We ran r2SCAN+U on TlFe(SO4)2 in No. 148 and found that its compression modulus is 31 GPa. When Zn4V2O9 in No. 4 is calculated with r²SCAN, the compression modulus is 111 GPa. When Sr2AlZrO6 in Fm-3m is calculated with r²SCAN, the compression modulus is 165 GPa. We ran r2SCAN+U on SrAg2MnV2O8 in No. 15 and found that its compression modulus is 58 GPa.